Computed values

compound & symmetry & theory & Ni 3d projected DOS at the Fermi level (states/eV per Ni atom) & Ir 5d projected DOS at the Fermi level (states/eV per Ir atom) & Ge 4s projected DOS at the Fermi level (states/eV per Ge atom) & Ge 4p projected DOS at the Fermi level (states/eV per Ge atom) \\
\hline
Ge$_4$IrNi$_{15}$ & P4/mmm, tetragonal & DFT-r2SCAN & 0.81 & 1.06 & 0.028 & 0.14 \\